{"formula": "Ni3Ir", "sg": "I4/mmm", "xc": "r2SCAN", "magnitude of the Ir spin magnetic moment with spin-orbit coupling [μ_B]": 0.69, "total spin moment (SOC included) [μB per formula unit]": 2.87}
{"formula": "WFe4Pt", "sg": "#216", "xc": "r2SCAN", "magnitude of the W spin magnetic moment with spin-orbit coupling [μ_B]": 0.98, "magnitude of the Fe spin magnetic moment with spin-orbit coupling [μ_B]": 2.55, "total spin moment (SOC included) [μB per formula unit]": 8.79}
{"formula": "Ta4Co2C", "sg": "Fd-3m", "xc": "r2SCAN", "magnitude of the Co spin magnetic moment with spin-orbit coupling [μ_B]": 1.38, "total spin moment (SOC included) [μB per formula unit]": 3.24}
{"formula": "CsBa2PuO6", "sg": "#14", "xc": "r2SCAN", "magnitude of the Pu spin magnetic moment with spin-orbit coupling [μ_B]": 1.08, "total spin moment (SOC included) [μB per formula unit]": 0.97}
{"formula": "RaPdF4", "sg": "Cmc21", "xc": "r2SCAN", "magnitude of the Pd spin magnetic moment with spin-orbit coupling [μ_B]": 1.29}
{"formula": "CrTiTaO6", "sg": "#102", "xc": "r²SCAN+U", "magnitude of the Cr spin magnetic moment with spin-orbit coupling [μ_B]": 2.42}
{"formula": "K2WF6", "sg": "P42/mnm", "xc": "r²SCAN+U", "magnitude of the W spin magnetic moment with spin-orbit coupling [μ_B]": 0.90, "total spin moment (SOC included) [μB per formula unit]": 1.94}
{"formula": "PtCrGeO6", "sg": "#102", "xc": "r2SCAN", "magnitude of the Cr spin magnetic moment with spin-orbit coupling [μ_B]": 1.85, "total spin moment (SOC included) [μB per formula unit]": 2.01}
{"formula": "V2WTe6", "sg": "C2/m", "xc": "r²SCAN+rVV10", "magnitude of the V spin magnetic moment with spin-orbit coupling [μ_B]": 1.45}
{"formula": "Am3Si4", "sg": "#71", "xc": "r2SCAN", "magnitude of the Am spin magnetic moment with spin-orbit coupling [μ_B]": 6.18, "total spin moment (SOC included) [μB per formula unit]": 7.51}
{"formula": "Cu3PtO6", "sg": "R3", "xc": "r2SCAN", "magnitude of the Cu spin magnetic moment with spin-orbit coupling [μ_B]": 0.78}
{"formula": "Am(BH4)2", "sg": "#43", "xc": "r2SCAN", "magnitude of the Am spin magnetic moment with spin-orbit coupling [μ_B]": 5.96, "total spin moment (SOC included) [μB per formula unit]": 6.86}
{"formula": "Mn2Pd3Au6", "sg": "#12", "xc": "r2SCAN", "magnitude of the Mn spin magnetic moment with spin-orbit coupling [μ_B]": 4.29}
{"formula": "NaTlMoBr6", "sg": "#163", "xc": "r²SCAN+U+rVV10", "magnitude of the Tl spin magnetic moment with spin-orbit coupling [μ_B]": 0.21, "magnitude of the Mo spin magnetic moment with spin-orbit coupling [μ_B]": 2.23}
{"formula": "Y2CoIr3Ga4", "sg": "#115", "xc": "r2SCAN", "magnitude of the Co spin magnetic moment with spin-orbit coupling [μ_B]": 0.80}
{"formula": "Cs2NaPuCl6", "sg": "#87", "xc": "r²SCAN+U", "magnitude of the Pu spin magnetic moment with spin-orbit coupling [μ_B]": 4.55, "total spin moment (SOC included) [μB per formula unit]": 4.86}
{"formula": "CrW2Se2S4", "sg": "#160", "xc": "r²SCAN+rVV10", "magnitude of the Cr spin magnetic moment with spin-orbit coupling [μ_B]": 2.04}
{"formula": "NaCePu2S4", "sg": "#10", "xc": "r2SCAN", "magnitude of the Ce spin magnetic moment with spin-orbit coupling [μ_B]": 1.02, "magnitude of the Pu spin magnetic moment with spin-orbit coupling [μ_B]": 4.80, "total spin moment (SOC included) [μB per formula unit]": 1.15}
{"formula": "Fr2NaPbF6", "sg": "#225", "xc": "r2SCAN", "magnitude of the Pb spin magnetic moment with spin-orbit coupling [μ_B]": 0.17}
{"formula": "Mn2ZrTe4", "sg": "#12", "xc": "r²SCAN+rVV10", "magnitude of the Mn spin magnetic moment with spin-orbit coupling [μ_B]": 4.27}
{"formula": "La2FeIrSi4", "sg": "#38", "xc": "r2SCAN", "magnitude of the Fe spin magnetic moment with spin-orbit coupling [μ_B]": 1.69}
{"formula": "CuPtCl4", "sg": "#15", "xc": "r²SCAN+rVV10", "magnitude of the Cu spin magnetic moment with spin-orbit coupling [μ_B]": 0.53}
{"formula": "LaAlIrO6", "sg": "#163", "xc": "r2SCAN", "magnitude of the Ir spin magnetic moment with spin-orbit coupling [μ_B]": 1.06, "magnitude of the O spin magnetic moment with spin-orbit coupling [μ_B]": 0.16}
{"formula": "SrPuO2Cl", "sg": "#11", "xc": "r2SCAN", "magnitude of the Pu spin magnetic moment with spin-orbit coupling [μ_B]": 3.96, "total spin moment (SOC included) [μB per formula unit]": 4.86}